DFT results

Q: What does DFT (PBEsol) give for a neutral F interstitial in Li3TaSSe3 (R3m) (32-atom cell, from the pure elements)?
A: The defect formation enthalpy ΔH_f is -2.0 eV.

Task: estimate the DFT (PBEsol) result for a neutral Ti-on-Cr antisite defect (Ti(Cr)) in Cr4TaTi (F-43m, no. 216) (24-atom cell, chemical potentials of the pure elements).
Answer: defect formation enthalpy ΔH_f 0.3 eV

Q: What does DFT (PBEsol) give for a neutral Pt vacancy (V(Pt)) (site 1 of 3) in Sn3AuPt4La2 (P-4m2, no. 115) (30-atom cell, chemical potentials of the pure elements)?
A: The defect formation enthalpy ΔH_f is 0.7 eV.

Q: What does MS0 give for a neutral Au self-interstitial (Au(i)) in Zn3AuHf4 (Pmm2, no. 25) (32-atom cell, chemical potentials of the pure elements) (remark: doubtful: it includes the strain energy of another functional's geometry)?
A: The defect formation enthalpy ΔH_f is 0.0 eV.

Task: estimate the r2SCAN+D3(BJ)-ATM result for a neutral Hf vacancy (V(Hf)) (site 4 of 5) in ZrHf5N4O6 (Cm, no. 8) (32-atom cell, chemical potentials of the pure elements).
Answer: defect formation enthalpy ΔH_f 14.1 eV

Task: estimate the DFT (PBEsol) result for a neutral N vacancy (site 2 of 4) in Ti3Nb2CN4 (I4mm) (50-atom cell, from the pure elements).
Answer: defect formation enthalpy ΔH_f 2.7 eV

Q: What does HSE06 hybrid DFT give for a neutral Sr interstitial in SrNi2Ge (P63/mmc) (32-atom cell, from the pure elements) (remark: doubtful: it includes the strain energy of another functional's geometry)?
A: The defect formation enthalpy ΔH_f is 3.6 eV.

Task: estimate the r2SCAN+D3(BJ)-ATM result for a neutral Cl vacancy (V(Cl)) (2-fold site) in OsCl4 (osmium tetrachloride) (Cmmm, no. 65) (Os-rich environment, 30 atoms per supercell).
Answer: defect formation enthalpy ΔH_f 2.3 eV

Task: estimate the rSCAN result for a neutral Pd-on-Ta antisite in Ta2Pd9Au (P4/mmm) (24-atom cell, from the pure elements) (remark: doubtful: it includes the strain energy of another functional's geometry).
Answer: defect formation enthalpy ΔH_f 2.0 eV

Q: What does PET-MAD-S 1.6 (machine-learned potential) give for a neutral Ga-on-Te antisite (next to 6 Ga) in In2Ga2STe3 (R3m) (32-atom cell, from the pure elements)?
A: The defect formation enthalpy ΔH_f is 0.8 eV.

Task: estimate the r2SCAN meta-GGA result for a neutral Ba self-interstitial (Ba(i)) in OsBaTeO6 (P312, no. 149) (27-atom cell, chemical potentials of the pure elements) (remark: doubtful).
Answer: defect formation enthalpy ΔH_f -1.8 eV

Q: What does r2SCAN meta-GGA give for a neutral Al-on-Ba antisite defect (Al(Ba)) (14-fold site) in Al5GaSrBa4 (P-6m2, no. 187) (44-atom cell, chemical potentials of the pure elements)?
A: The defect formation enthalpy ΔH_f is 1.3 eV.

Task: estimate the PET-MAD-S 1.6 (machine-learned potential) result for a neutral Au vacancy (V(Au)) in Cu5Au (Cmmm, no. 65) (Au-rich environment, 36 atoms per supercell).
Answer: defect formation enthalpy ΔH_f 1.6 eV

Task: estimate the DFT (PBEsol) result for a neutral In vacancy (V(In)) in GaIn2Ag9 (P4/mmm, no. 123) (24-atom cell, chemical potentials of the pure elements).
Answer: defect formation enthalpy ΔH_f 1.0 eV

Q: What does r2SCAN meta-GGA give for a neutral Ga-on-Al antisite defect (Ga(Al)) (next to 1 N) in AlGa2NP2 (Cm, no. 8) (36-atom cell, chemical potentials of the pure elements)?
A: The defect formation enthalpy ΔH_f is 0.5 eV.

Task: estimate the AM05 result for a neutral S-on-Sn antisite defect (S(Sn)) (site 2 of 2) in Sn2Hf3S3Se7 (P3m1, no. 156) (45-atom cell, chemical potentials of the pure elements) (remark: doubtful: it includes the strain energy of another functional's geometry).
Answer: defect formation enthalpy ΔH_f 2.1 eV